Computed values

- IO6SrTl (P312, #149): r²SCAN cell volume per atom 15.3 Å³ per atom
- MgO3Se (Pnma, #62): r²SCAN m*_h,∥c 1.1 m_e, b-axis hole effective mass 1.3 m_e, effective mass of holes in the a direction 6.6 m_e
- B2Fe (Pmmn, #59): r²SCAN modulus of elasticity in shear 170 GPa, Young's modulus of elasticity 424 GPa, ν 0.25, mass per unit volume 5.65 g/cm³, bulk modulus under hydrostatic loading 275 GPa, universal anisotropy 0.71
- Ce2Co3Si5 (Ibam, #72): r²SCAN log-log slope of magnetic moment versus volume 6.97, bulk modulus under hydrostatic loading 144 GPa
- InSr2Zn2 (Cmmm, #65): r²SCAN density of states at the Fermi energy 0.49 per eV per atom
- Cu2(SeO3)2·H2O (P21/c, #14): r²SCAN electron effective mass 8.30 m_e
- C4O4Pb (I41/amd, #141): r²SCAN ΔE_f -0.69 eV atom⁻¹
- Ag6GaSn (P4/mmm, #123): r²SCAN tin 5s occupation number per atom 1.7, occupied Sn 5s band center relative to the Fermi level -7.41 eV, tin 5p occupation number per atom 3.1, occupied Sn 5p band center relative to the Fermi level -3.33 eV
- La2Pd2Pt5Sb (P4/mbm): r²SCAN average Bader volume per La atom 18.9 Å³, average Bader volume per Pd atom 15.4 Å³, average Bader volume per Pt atom 20.5 Å³, average Bader volume per Sb atom 20.7 Å³
- CrNa3Rh2Se6 (C2/m, #12): r2SCAN shifted to the HSE06 gap RI (λ = 589 nm, ⊥ ab plane) 3.61, refractive index n at 13° from [100] (λ = 589 nm) 4.63, index of refraction at 589 nm along a principal axis tilted 13° from b 4.78
- AuCs2HI6 (I4/mmm, #139): r2SCAN+rVV10 in-plane electron effective mass m*_ab 0.50 m_e
- CdF8IrLi2 (Cmmm, #65): r2SCAN shifted to the HSE06 gap static refractive index n(0) 1.59, high-frequency dielectric constant 2.53, index of refraction n for 589 nm light 1.61, Δn (long-wavelength limit) 0.087, birefringence value (Δn) at λ = 589 nm 0.099, photon energy hν at the 1 per micron onset of direct absorption 4.64 eV
- Cu4GaGe3Sr2 (P-4m2, #115): r²SCAN strontium electric field gradient (V_zz) 2.20 ×10²¹ V/m², (V_xx − V_yy)/V_zz at the Sr site 0.52, magnitude of the Sr quadrupole coupling constant 16.2 MHz, maximum strontium nuclear quadrupole resonance (NQR) frequency 2.65 MHz, gallium electric field gradient (V_zz) -6.25 ×10²¹ V/m², (V_xx − V_yy)/V_zz at the Ga site 0.00
- Ge2O8Sr3Zn (P-3m1, #164): r2SCAN+SOC VB spin splitting 0.00 meV, spin-splitting coefficient α_VB 0.00 eV Å, conduction-band spin splitting 0.00 meV, spin-splitting coefficient α for conduction electrons 0.00 eV Å
- CaPPd (I41md, #109): r²SCAN ΔE_f -1.13 eV atom⁻¹
- FeNbRbTe3 (P21/m, #11): r2SCAN+rVV10 plasma frequency ω_p 0.47 eV, Fermi-surface rms average of v_F 2.19 ×10⁵ m/s, bulk resistivity × electron mean free path 549 ×10⁻¹⁶ Ω m², minimum plasma frequency 0.18 eV, ω_p,max 0.75 eV, ρ_0λ along the best axis 234 ×10⁻¹⁶ Ω m²
- LiTl2GdCl6 (P-1): r2SCAN+rVV10 calculated direct band gap 3.94 eV, calculated E_gap with SO coupling 3.77 eV
- Ga7InN8 (Cm, #8): GW (G0W0 from r2SCAN) quasiparticle renormalization factor Z at the VBM 0.78, Z(CBM) 0.81, calculated E_gap with SO coupling 2.90 eV
- Mg3Pd20Si6 (Fm-3m): r²SCAN volume-specific absorption cross-section σ_abs/V of a small sphere in H₂O (400–700 nm) 23 μm²/μm³, volume-specific absorption cross-section σ_abs/V of a small sphere in H₂O (700–1350 nm) 4.5 μm²/μm³
- BaSSrTe (R3m, #160): r2SCAN+rVV10 hole effective mass in the ab plane 0.67 m_e, m*_h,∥c 1.3 m_e
- CaZrZn2 (P4/mmm): r²SCAN zirconium 4d occupation number per atom 3.7, occupied Zr 4d band center relative to the Fermi level -1.79 eV, zinc 3d occupation number per atom 9.9, occupied Zn 3d band center relative to the Fermi level -7.33 eV
- F6Ge2Mn (C2/c, #15): r2SCAN+SOC magnetocrystalline anisotropy energy per unit volume 0.048 MJ/m³, MCA energy 0.040 meV per magnetic atom, magnetic polarization J (spin only) 0.43 T
- O7P2U (Pna21, #33): r2SCAN+U maximum spin moment within an atomic sphere 1.70 Bohr magnetons, avg. spin splitting (VBM − 1 eV to VBM) 0.000 eV, avg. spin splitting (CBM to CBM + 1 eV) 0.00 eV, total energy of the lowest non-AM ordering minus that of the lowest AM ordering 0.0 meV per magnetic atom
- MnNiO8Se2 (P-3m1, #164): r2SCAN+U energy separation to the next valence band of the same spin 0.15 eV